Simulation summary

At the RPBE//rev-vdW-DF2 level, C2H5 adsorbed on Si-terminated C54-TiSi2(111) (remark: the same calculation in rev-vdW-DF2 missed its lab check) shows a ΔE_f [CH4(g)/H2(g) reference] of 1.53 eV.
According to RPBE on r2SCAN geometries, O_i at the I2 fault lying in the (0001) plane in Os in P6_3/mmc, no. 194 (remark: not checked against measurements) has a ΔE_seg, most favourable site in the fault, negative values favouring segregation of -1.534 eV.
At the rev-vdW-DF2//r2SCAN+rVV10 level, butyltrihydroxysilane adsorbed on amorphous Si3N4 with 4.3 NH2 and 4.3 NH per nm² (1.16 nm² cell) (remark: not checked against measurements; one patch of a glass that a learned potential made; the slab has a lower form) shows an E_ads of the molecule (negative = bound) of -1.32 eV.
At the r2SCAN+rVV10 level, one Sc atom on a substrate-free 1H-WS2 single layer with an isolated S vacancy in the upper atomic plane of S (remark: not checked against measurements) shows a through-sheet diffusion barrier from above, starting at the landing site of 6.38 eV and an activation energy for passing through the sheet from below, starting from the landing site of 3.99 eV.
At the r2SCAN+rVV10 level, the noncentrosymmetric orthorhombic Pca2₁ polymorph of Hf0.5Zr0.5O2 ((111) film at 0% biaxial strain, one quasi-random Hf16Zr16O64 cell, uniform polarization reversal with oxygen crossing the cation planes, through Pbcm) (remark: not checked against measurements) shows an activation barrier for ferroelectric switching of 151.6 meV per formula unit, a half of the polarisation reversal 2P_s along the c-axis of 67.3 μC cm⁻² and an out-of-plane P_s of 39.3 μC cm⁻².
According to rev-vdW-DF2 on r2SCAN+rVV10 geometries, one NO molecule in amorphous organosilicate dielectric (SiCOH) with a CH2 bridge fraction of 0.25 (model composition Si32C16O48H32) (at one cell's lowest site, centred 2.94 Å from the nearest atom of the undisturbed glass, closest contact N to H 2.64 Å) (remark: not checked against measurements; the glass is a bond-switching model; the search can miss sites where the gas takes an electron or reacts) has a solution energy (relative to the free gas, negative if bound) of -0.33 eV.
According to r2SCAN+rVV10, the reaction Si-N + H2O → Si-OH + H-N of one molecule with one Si-N bond in hydrogenated amorphous SiCN with 21 atomic percent hydrogen (simulated as Si46N32C26H28) (at one 1.79 Å bond picked as typical, with the attacked Si bonded to 4 N, and the leaving N to 3 Si at angles of 115° and 124° to the bond, in the product) (remark: the glass is a bond-switching model) has a distance of the departing nitrogen atom from the attacked silicon atom of 2.80 angstrom, an interatomic distance from the attacked Si center to the O of the reacting molecule of 1.72 angstrom, a d(O_molecule–H_transferred) of 1.41 angstrom and a distance between the leaving N and the transferred H of 1.06 angstrom.
At the RPBE//rev-vdW-DF2 level, the reaction Me-amd* → CH3NC(CH2)NCH3* + H* on Si-terminated CoSi2(111) (Me-amd: N,N'-dimethylacetamidinate) shows an energy barrier for the surface reaction from the adsorbed initial state of 1.18 eV.
At the RPBE//rev-vdW-DF2 level, the elementary step CH2C(C)CH* + * → CH2CC* + CH* on Ru(10-11) (remark: not checked against measurements) shows a reaction energy relative to isolated adsorbed species, without coadsorbate interactions of -0.86 eV.
At the RPBE level, Pb replacing Cu at the Σ5 [001](210) symmetrical tilt boundary of fcc Cu (one Pb atom per 0.14 nm² of boundary, pulled along its normal at 0 K with the lateral lattice held, 30-site bicrystal 3.6 Å across at its narrowest with boundaries 12 Å apart, strain counted from the clean bicrystal's length, tension positive) shows a normal component of stress at 0% extension of -11.0 GPa, a normal component of stress at 3% extension of -5.7 GPa, a normal component of stress at 6% extension of -1.4 GPa, a normal component of stress at 9% extension of 1.9 GPa, a normal component of stress at 12% extension of 4.1 GPa and a normal component of stress at 15% extension of 5.3 GPa.
At the r2SCAN+rVV10 level, tricarbonyl(1,3-cyclohexadiene)ruthenium adsorbed on a full inhibitor layer of bis(dimethylamino)dimethylsilane (bound by SiMe2(NMe2)2 + H* → SiC4H12N* + C2H7N; 0.7 per nm²) on SiOCH model surface of methylated a-SiO2 (2.8 Si-CH3/nm², 1.4 OH/nm²) (1.45 nm² cell) (remark: one patch of a glass that a learned potential made; the slab may have a lower form) shows a smallest adsorbate–inhibitor H–H separation of 2.33 angstrom, a z(Ru, precursor) − z(top heavy atom, undisturbed layer) of 0.3 angstrom and an adsorbate net charge from Bader analysis of 0.00 e.
According to DFT-r2SCAN, a self-supporting film (orientation (010), thickness 0.5 nm) of NiSi in Pnma, no. 62 (3 atomic layers, 300 K, current along [001]) (remark: not checked against measurements) has a ballistic conductance per width G/W at -0.2 eV relative to the Fermi level of 4.08 G₀/nm, a ballistic conductance per width G/W at -0.1 eV relative to the Fermi level of 4.07 G₀/nm, a ballistic conductance per width G/W at +0.1 eV relative to the Fermi level of 5.07 G₀/nm and a ballistic conductance per width G/W at +0.2 eV relative to the Fermi level of 5.54 G₀/nm.